rev-vdW-DF2 run on CH₃CNCH₃ on Ru(10-11) finished: smallest bond length between C of the adsorbate and Ru of the surface = 2.12 angstrom, smallest bond length between N of the adsorbate and Ru of the surface = 2.09 angstrom, length of the C–C bond in the adsorbed state = 1.51 angstrom, longest C-N bond length in the adsorbate = 1.47 angstrom